{"formula": "Na3LiC2O6", "sg": "Cm", "xc": "MACE-MPA-0 (machine-learned potential)", "mean atomic volume [Å3/atom]": 12.4}
{"formula": "hafnium zirconium sulfide HfZr₂S₆", "sg": "#12", "xc": "PBE+D3(BJ)", "mean atomic volume [Å3/atom]": 21.7}
{"formula": "SnGe2SiO8", "sg": "Pm", "xc": "rigid-ion Morse (force field)", "mean atomic volume [Å3/atom]": 9.7}
{"formula": "GaAlAsSb", "sg": "P3m1", "xc": "PBEsol", "mean atomic volume [Å3/atom]": 25.7}